{"formula": "AuGaCl4", "sg": "C2/m, No. 12", "xc": "HSEsol", "theoretical lowest direct band-gap energy E_dir [eV]": 2.620}
{"formula": "SnGe2Si3N8", "sg": "C2", "case": "-2.4% biaxial strain in the (001) plane", "xc": "DFT (PBE)", "theoretical lowest direct band-gap energy E_dir [eV]": 2.187}
{"formula": "Cd2Ta2O7", "sg": "Fd-3m, No. 227", "xc": "DFT (PBEsol)", "remark": "doubtful", "hole effective mass (harmonic mean over directions) [mₑ]": 1.647}
{"formula": "HfAg", "sg": "P4/nmm, No. 129", "xc": "MACE-MPA-0 (machine-learned potential)", "remark": "without LO-TO splitting", "highest phonon wavenumber at q = 0 (without LO–TO splitting) [cm⁻¹]": 151}
{"formula": "RuCoNi", "sg": "P3m1", "case": "+1% biaxial strain in the (0001) plane", "xc": "DFT (PBEsol)", "lattice parameter along the a axis [Å]": 2.582, "lattice parameter c [Å]": 6.077, "calculated density [g cm⁻³]": 10.35, "⟨d_NN⟩ [Å]": 2.482, "shortest bond length from Co to its first coordination sphere [Å]": 2.467, "largest Co–ligand distance in the first coordination shell [Å]": 2.582}
{"formula": "SMoO6", "sg": "P4212, No. 90", "xc": "CHGNet 0.3.0 (machine-learned potential)", "wavenumber of the lowest-lying optical phonon at the Brillouin zone centre (negative if imaginary) [cm⁻¹]": -550.6}
{"formula": "Ba2ZrTiO6", "sg": "P4/mmm, No. 123", "xc": "HSE06 hybrid DFT", "theoretical lowest direct band-gap energy E_dir [eV]": 3.321}
{"formula": "Sn4ZnSe5", "sg": "I4/mmm, No. 139", "case": "under 3 GPa pressure", "xc": "DFT (PBEsol)", "remark": "doubtful", "density of electronic states g(E) within roughly 0.2 eV on either side of the Fermi level [states/eV per atom]": 0.115}
{"formula": "ZrTiO4", "sg": "Pc", "case": "-3.6% biaxial strain in the (010) plane, other dimensions held", "xc": "DFT-LDA", "remark": "doubtful", "CBM effective mass [mₑ]": 1.90}
{"formula": "wurtzite CuCl", "sg": "P63mc, No. 186", "xc": "revPBE", "hole effective mass (harmonic mean over directions) [mₑ]": 1.375, "lab value": "CuCl (F-43m): hole mass = 2 m_e"}
{"formula": "Ga3SbS4", "sg": "I4/mmm, No. 139", "case": "(001) plane strained biaxially by -4.5%", "xc": "DFT (PBEsol)", "remark": "doubtful", "density of electronic states g(E) within roughly 0.2 eV on either side of the Fermi level [states/eV per atom]": 0.357}
{"formula": "GaAlAsP", "sg": "Pm, No. 6", "case": "uniaxial strain ε = -3% along [010]", "xc": "DFT (PBE)", "CBM effective mass [mₑ]": 0.31}
{"formula": "MoPtSi", "sg": "I4mm", "xc": "PET-OMAD-S (machine-learned potential)", "wavenumber of the lowest-lying optical phonon at the Brillouin zone centre (negative if imaginary) [cm⁻¹]": 104.4}
{"formula": "Fe2PtNi5", "sg": "Pmmm, No. 47", "xc": "DFT (PBEsol)", "volume [Å³/atom]": 11.3}
{"formula": "Cd5Se4Te", "sg": "Imm2, No. 44", "xc": "Stillinger-Weber (force field)", "polycrystalline shear modulus in the Voigt-Reuss-Hill approximation [GPa]": 28.11, "Young's modulus (Voigt–Reuss–Hill average) [GPa]": 71.19, "VRH Poisson's ratio": 0.266, "polycrystalline longitudinal sound velocity [km s⁻¹]": 3.906, "aggregate shear-wave velocity V_S [km s⁻¹]": 2.204, "θ_D from the mean sound velocity [K]": 238.0}
{"formula": "Zn2Cl3Br", "sg": "P3m1, No. 156", "xc": "PBE+D3(BJ)", "theoretical energy band gap [eV]": 3.21}